Simulation summary

Crystal	Space group	System	Functional	⁶⁹Ga quadrupole coupling constant [MHz]	Voronoi atomic spin population ρ [electrons]
wurtzite GaN	P63mc	B on Ga's site next to interstitial N, charge 0, spin 1/2, about Cs symmetry, nucleus: Ga with 4 N at 1.91 to 2.01 Å, 2.41 Å from the atom with the most spin, mean of 2 alike	r2SCAN on HSE06 geometries	34.0	0.017